DFT results

## CdCoO2 [No. 115], -1% axial strain in the [110] direction
PBEsol results
lattice constant a: 3.331 Å
lattice constant c: 4.842 Å
density: 6.284 g/cm³
mean distance to the nearest neighbour: 1.997 Å
shortest distance from Cd to its first shell of neighbours: 2.211 Å
longest distance from Cd to its first shell of neighbours: 2.211 Å

## ordered Zr0.25Ti0.75Si2 [No. 8]
PBEsol results
formation energy: -0.67 eV/atom

## ordered W0.5Mo0.5S2 [No. 187], 1.5 GPa
GFN1-xTB (tight binding) results
volume: 16.9 Å³/atom

## TaWS4, 2D slab, uniaxially strained by +4.5% along a shortest lattice vector, transverse dimensions unchanged
PBE results
density of states within about 0.2 eV of the Fermi level: 0.379 states/eV per atom
energy relative to the unstrained cell: 22.83 meV/atom
uniaxial stress, positive in tension: 5.020 N/m

## GaAlPSb [R3m], -3% biaxial strain in the (10-10) plane
HSE06 results
remark: doubtful: the step to a band edge, which was taken from another method's bands, may not hold here
calculated smallest direct gap: 0.820 eV

## monoclinic aluminum niobate [No. 12], biaxially strained by -1.5% in the (001) plane
SevenNet-l3i5 (machine-learned potential) results
volume: 12.0 Å³/atom

## NaEuZn2 [P4/mmm], at 2 GPa
PBE results
change in volume: -7.316 %

## In3GaO6 [R3], -2.4% biaxial strain in the (11-20) plane
PBEsol results
remark: doubtful
hole mass (harmonic mean over directions): 1.456 m_e

## LaCeBr6 [P-6], +2% uniaxial strain along [11-20], other dimensions held
PBE+D3(BJ)+U results
net magnetic moment: 0.12 μB/atom

## MnCo2NiB4 [No. 6]
PBEsol results
formation energy: -0.45 eV/atom

## TaAsBr [No. 160], 1 GPa
rev-vdW-DF2 results
calculated band gap: 0.00 eV

## ZrTi5N6 [No. 12]
GFN1-xTB (tight binding) results
volume: 9.3 Å³/atom

## ordered SnS0.25Se0.75 [No. 6]
vdW-DF-cx results
formation energy: -0.57 eV/atom

## ordered In0.25Ga0.25Al0.5N [No. 111]
HSE06 results
calculated band gap: 3.06 eV

## B2 NiMn [No. 221], -3% axial strain in the [111] direction
PBEsol results
density of states within about 0.2 eV of the Fermi level: 0.804 states/eV per atom
mean Fermi velocity: 3.358 10⁵ m/s
spin polarisation near the Fermi level: -58.79 %
largest spin moment on one atom: 3.303 μB
energy relative to the unstrained cell: 11.08 meV/atom
uniaxial stress, positive in tension: -10.12 GPa

## Mn3NiSn2O8 [Imma]
PBE+U results
net magnetic moment: 0.21 μB/atom

## B2 CoFe [No. 221]
PET-OMat-S (machine-learned potential) results
formation energy: -0.06 eV/atom

## Al4HfZrC5 [R3m], -3% biaxial strain in the (0001) plane
AM05 results
density of states within about 0.4 eV of the Fermi level: 0.166 states/eV per atom

## CsW3Cl9 [No. 147], ε_biax = +1.6% in the (0001) plane, all other strains zero
optB88-vdW results
calculated band gap: 0.00 eV

## Sr4Bi3 [No. 220], sheared by +3.6% between the [110] and [001] axes
PBE results
remark: doubtful
density of states within about 0.4 eV of the Fermi level: 0.559 states/eV per atom

## nitratine (sodium nitrate) [No. 167], sheared by +2.25% between the [0001] and [11-20] axes
GLLB-SC results
remark: doubtful
hole mass (harmonic mean over directions): 8.517 m_e

## Fe4CoPtNi2 [P4/mmm]
PBE results
net magnetic moment: 1.84 μB/atom

## C15 Laves phase TaV2, -0.75% axial strain in the [001] direction
PBE results
calculated band gap: 0.00 eV
expt.: unstrained TaV2 (C-15, Fd-3m): band gap 0 eV (a metal, no gap)

## ordered Cd0.875Hg0.125Se [No. 156]
PET-OMat-S (machine-learned potential) results
shear modulus (Hill average): 15.66 GPa
Young's modulus (Hill average): 42.04 GPa
elastic constant C11: 66.71 GPa
elastic constant C12: 36.78 GPa
elastic constant C13: 29.76 GPa
elastic constant C33: 73.78 GPa